diffusion of the pair of substitutional S and a vacancy on Ru sites along the coincidence interface of RuAl(110) with Ta-terminated WC-type TaN(0001) (matched at 6:10 surface cells, rotated by 24.7°, TaN strained by 1.6% and -0.5%) was studied in GGA-PBEsol (remark: the same calculation in r2SCAN missed its lab check; an idealized interface; the defect's lowest form includes an antisite, and might come apart), where its E$_{segr}$ vs the same defect in bulk RuAl (<0 = bound) equals -0.92 eV.